At the DFT-HSE06 level, an N atom (bonded to 1 N at 1.49 Å, 2 Si at 1.81 to 1.88 Å and 1 Al at 1.97 Å; bonded to the added Al; 2.7 Å into the amorphous Si3N4 from the interface) at a Si dangling bond (backed by three N) with Al in place of the Si (charge +2; 1.4 Å into the amorphous Si3N4 from the interface) in a stack of SiO2-covered Si3N4 (remark: one small model of the interface; atoms move off their sites) shows an intrinsic-atomic-orbital (IAO) charge of N (ground state) of -0.69 e.
According to ωB97M-V/SMD//B3LYP-D4, the aqueous cleavage of the Si-O bond of SiF3-OAl(OH)3⁻ (a cluster model of a silicate of Al) by water (3 further explicit waters, in pure water, associative path) (remark: this method missed its lab check; in ωB97M-V/SMD it lies below a neighboring minimum, so is no barrier from that side; includes the metal's uptake of water; the metal may hold too few waters; forms with a further bridge, which can be much lower, were left out) has a Gibbs energy of the fifth transition state relative to the separated reactants (H transfer, 25 °C) of 29.9 kJ/mol.
According to DFT-r2SCAN, Zr_Ga in gallium monophosphide (spin magnetic moments of 0 and 1 μB in charge states +1 and 0, respectively) (remark: such values missed their lab check) has a relaxation energy (charge +1, from the geometry of charge 0) of 0.09 eV, a Huang Rhys factor (charge +1, from the geometry of charge 0) of 3.6, an effective phonon energy (charge +1, along the +1/0 configuration coordinate) of 22 meV, a relaxation energy (charge 0, from the geometry of charge +1) of 0.09 eV, a Huang Rhys factor (charge 0, from the geometry of charge +1) of 3.5 and an effective phonon energy (charge 0, along the +1/0 configuration coordinate) of 22 meV.
According to PBEsol on HSE06 geometries, Ge_Al-H_i in aluminium nitride (charge -1, spin 1/2, about Cs symmetry, nucleus: Ge with 1 H at 1.66 Å and 3 N at 2.01 to 2.10 Å, part of the defect and with the most spin) (remark: this charge is never the stable one; the isotropic part lacks core polarization) has an isotropic ⁷³Ge hyperfine coupling a of -825 MHz and an axial ⁷³Ge hyperfine coupling b (A∥ = a + 2b) of -3.47 MHz.
According to DFT-r2SCAN, one S atom captured by the N monovacancy in tungsten mononitride in Pm-3m, cubic (sulfur with 4 W and 8 N in its coordination shell) has a Bader charge of S of -1.07 e and a Bader volume of S of 15.7 Å³.
According to DFT-r2SCAN, an In atom (bonded to 6 O; 3.85 Å from the defect) at an O vacancy holding one H (charge -1; as H on metal; the missing O was bonded to 2 In and 2 Zn; nearest metals Zn at 1.8 Å, Zn at 1.9 Å, In at 2.1 Å, In at 2.6 Å and Zn at 3.7 Å) in amorphous In-Ga-Zn oxide (In:Ga:Zn = 3:1:1) (remark: such values missed their lab check, which had only other elements; a learned potential made the glass; it may ionize in a larger cell; metals trap two of the electrons, and in HSE06 such forms are almost never as stable as charge +1) has a quadrupole coupling C_Q of ¹¹⁵In of 127 MHz and a field-gradient asymmetry η of 0.79.
According to DFT-r2SCAN, an O atom (bonded to 1 Ga and 3 Zn at 1.93 to 2.00 Å) in a-Ga-Zn-O (cation ratio Ga:Zn = 1:1) (quenched, defect-free, sample ID 5) (remark: such values missed their lab check; a learned potential made the glass) has a quadrupole coupling C_Q of ¹⁷O of 3.30 MHz and a field-gradient asymmetry η of 0.58.
According to TASK, interstitial carbon near the 4H-SiC(0001)/Al2O3 interface (1.1 Å deep in a-Al2O3 on Si-face 4H-SiC (0001), interface 1, bonded to 1 Al and 2 O in charge state +2, to 3 Al and 1 O in charge state -2) (remark: one site in one model; a metastable level in HSE06; includes a wider rearrangement of the stack; its depth differs with its charge; the same calculation in HSE06 missed its lab check) has a transition level above valence band of 4H-SiC (0/-1) of 2.59 eV.
At the RPBE level, diffusion of sulfur along the Σ5 (310)[001] symmetrical tilt grain boundary in body-centered cubic molybdenum (remark: the same calculation in r2SCAN missed its lab check) shows an activation energy including any defect formation (along [001]) of 1.17 eV, an activation energy including any defect formation (along [1-30]) of 1.17 eV, an activation energy in the easiest direction minus the bulk's of -1.58 eV and an activation energy in the easiest direction minus the bulk's, plus the segregation energy of -3.58 eV.
According to DFT-HSE06, Al on Hf's site next to Ta on Hf's site in monoclinic HfO2 in P21/c (charge +1, spin 1/2, about C1 symmetry, nucleus: Hf with 7 O at 2.03 to 2.28 Å, 2.28 Å from the atom with the most spin) (remark: a lower, rearranged state exists; the isotropic part lacks core polarization) has a principal ¹⁷⁷Hf hyperfine value (smallest in size) of -13.5 MHz, a principal ¹⁷⁷Hf hyperfine value (middle in size) of -14.2 MHz and a principal ¹⁷⁷Hf hyperfine value (largest in size) of -16.1 MHz.
According to DFT-PBEsol, diffusion of the Mo self-interstitial along the coincidence interface of tetragonal MoSi2(110) with Ta-terminated WC-type TaN(0001) (4:9 supercell match, relative rotation 0.1°, with the strain (2.8% and 2.5%) applied to TaN) (remark: the same calculation in r2SCAN missed its lab check; an idealized interface; may depend on the cell's width; the defect's lowest form includes an antisite, and might come apart; a path might leave an antisite behind) has a migration barrier (along [-111]) of 2.50 eV, a migration barrier (in the plane, perpendicular to [-111]) of 2.67 eV, a migration barrier in the easiest direction minus the bulk's of 1.27 eV and a migration barrier in the easiest direction minus the bulk's, plus the segregation energy of -2.27 eV.
At the HSE06 on r²SCAN+rVV10 geometries level, a free-standing Hf0.5Zr0.5O2 slab (parent phase: tetragonal P42/nmc, orientation: (001), cation layers: 8) (indexing cell: 3.6 × 3.6 × 5.2 Å, cation order: alternating Hf/Zr planes, H2O coverage: 2 per 26 Å² cell on each face) (remark: not checked against measurements; it may have no barrier to the lower form; sensitive to the arrangement of H; only metastable) shows a magnitude of the difference between its faces' vacuum levels of 0.86 eV and a change in ionisation energy from the bare film (from the bulk band edge, mean of both faces) of -2.48 eV.